1. BiSc<sub>6</sub>Se<sub>5</sub> [C2/m]: r²SCAN interband contribution to ε<sub>2</sub> at 0.5 eV 55, interband contribution to ε<sub>2</sub> at 0.75 eV 27, interband contribution to ε<sub>2</sub> at 1 eV 11, interband contribution to ε<sub>2</sub> at 1.25 eV 6.6, interband contribution to ε<sub>2</sub> at 1.5 eV 5.1, interband contribution to ε<sub>2</sub> at 2 eV 4.1
2. Rh<sub>2</sub>BiSb [P-6m2]: r²SCAN D(E<sub>F</sub>) with spin-orbit interaction 0.54 per eV per atom
3. perovskite LuGaO<sub>3</sub> [Pnma]: r²SCAN C<sub>44</sub> 93.5 GPa, C<sub>55</sub> 85.1 GPa, C<sub>66</sub> 132 GPa
4. Sr<sub>2</sub>FeF<sub>7</sub> [P2<sub>1</sub>/c]: r2SCAN+U shifted to the HSE06 gap index of refraction at 589 nm along a principal axis tilted 17° from a 1.55, refractive index for 589 nm light polarised parallel to the b-axis 1.56, refractive index at 589 nm at 18° to the c axis 1.56
5. MoRhIr<sub>4</sub> [Cmmm], 193Ir Mössbauer spectroscopy: r²SCAN average isomer shift relative to Ir metal 0.41 mm/s
6. Sr<sub>2</sub>Ag<sub>4</sub>Sn<sub>3</sub>Ge [P-4m2]: r²SCAN number of 4d electrons per silver atom in filled states 9.8, silver 4d band centre (filled states only, Fermi level at zero) -5.12 eV, number of 5s electrons per tin atom in filled states 1.6, tin 5s band centre (filled states only, Fermi level at zero) -7.32 eV, number of 5p electrons per tin atom in filled states 3.3, tin 5p band centre (filled states only, Fermi level at zero) -2.31 eV
7. NdTe3 [Cmcm]: r2SCAN+rVV10 interband contribution to ε<sub>2</sub> at 3 eV 7.6, interband contribution to ε<sub>2</sub> at 5 eV 9.6
8. Tl<sub>4</sub>SBrF [P2<sub>1</sub>/m]: r2SCAN+rVV10 avg. Bader vol. (Tl) 29.2 Å³, avg. Bader vol. (S) 28.5 Å³, avg. Bader vol. (Br) 36.2 Å³, avg. Bader vol. (F) 14.4 Å³